DFT results

Cd6SSe4Te [No. 156] by Stillinger-Weber (force field) -> bulk modulus B 52 GPa
Na2ZnBr4 [No. 65] by PET-OMat-S (machine-learned potential) -> bulk modulus B 15 GPa